Calculated properties

r²SCAN on r²SCAN+rVV10 geometries predicts that a surface Ru atom (bonded to 2 H, O and 9 Ru; 1.1 Å below the adsorbate-free surface's top heavy atom) beside reacted SiH4 (split into SiH2 (on Ru) and 2 × H (on Ru)) on Ru(0001), with a quarter layer of O in hcp hollows (2×2) (coverage 0.99 per nm²) (remark: other products may be lower) has a Bader charge of Ru (ground state) of 0.33 e and a Bader charge of Ru (with the core hole, counting its charge) of 0.01 e.

r²SCAN on r²SCAN+rVV10 geometries gives a surface Ru atom (bonded to 6 Al and 4 Ru, and to 2 C of the adsorbate; 0.2 Å above the adsorbate-free surface's top heavy atom) beside intact adsorbed NiCp2 on clean RuAl(110) (coverage 1.00 × 10¹⁴ cm⁻²) (remark: partly dissociated, with a bond stretched by over 18%) a Bader charge of Ru (ground state) of -1.27 e and a Bader charge of Ru (with the core hole, counting its charge) of -1.20 e.